{"formula": "the reaction AlH2Cl* → AlHCl* + H* on Al-terminated Ni2Al3(10-11)", "xc": "optB88-vdW//rev-vdW-DF2", "remark": "the same calculation in rev-vdW-DF2 missed its lab check", "forward activation barrier from the adsorbed reactant [eV]": 0.51, "ETS − E(gas-phase reactant) [eV]": -1.85}